BaSrCuO$_2$Se [I4/mmm], +1.5% biaxial strain in the (001) plane by HSE => calculated band gap 0.0 eV